First-principles data

When a neutral Li interstitial in HInS [No. 2] (24-atom host supercell, chemical potentials taken from the elemental phases) is calculated with MACE-MPA-0 (machine-learned potential) (remark: doubtful: it includes the strain energy of another functional's geometry), the formation energy is -1.30 eV.

We ran MACE-MPA-0 (machine-learned potential) on AgAu3Sn4Sb4 [P-43m] and found that its heat of formation is -0.04 eV atom⁻¹.

We ran r2SCAN+rVV10 on a neutral O vacancy (next to 2 Rh and 1 Te) in MnRh2TeO8 [P2/m] (24-atom cell) and found that its average DOS within approximately ±0.4 eV of the Fermi level is 0.328 states/eV per atom, its spin polarisation of the electronic states near the Fermi level is 12.47 %, its M_tot per cell is 6.042 μ_B and its largest single-site spin moment (m_max) is 2.696 μ_B.

We ran SevenNet-0 (machine-learned potential) on Bi2GaIn [No. 12] (remark: without LO-TO splitting) and found that its highest phonon wavenumber at q = 0 (without LO–TO splitting) is 122 cm⁻¹.

We ran SevenNet-0 (machine-learned potential) on Ba2FO3Y [No. 129] (remark: without LO-TO splitting) and found that its highest phonon wavenumber at q = 0 (without LO–TO splitting) is 534 cm⁻¹.

We ran r2SCAN on B4Pd5Pt [No. 5] and found that its V/N is 12.1 Å3/atom.

We ran r2SCAN+SOC on the (110) surface of Pt4AuCu [P4/mmm] (9.8 Å film) and found that its surface energy per unit area is 1.90 J m⁻².

We ran r2SCAN on Sc4AgZn [P4/mmm] and found that its average DOS within approximately ±0.2 eV of the Fermi level is 1.471 states/eV per atom.

When Ni substituting for Rh in a sheet of RhSbS3 (1 in 8) is calculated with LDA (remark: doubtful: it includes the strain energy of another functional's geometry), the ΔE_sub is 0.87 eV.

When the (010) PdTa4 surface [No. 69] (6.7 Å thick film) is calculated with HSE06, the average DOS within approximately ±0.2 eV of the Fermi level is 0.663 states/eV per atom.

We ran LDA on a Nb atom occupying a Si lattice site in CdI2-type silicon disulfide (Nb doping level: 11.1%) (remark: doubtful) and found that its M_tot per cell is 0.209 μ_B and its largest single-site spin moment (m_max) is 0.078 μ_B.

We ran PBEsol on the (110) Co2Ga4Zr3 surface [No. 12] (14.9 Å thick film) and found that its workfunction is 4.02 eV.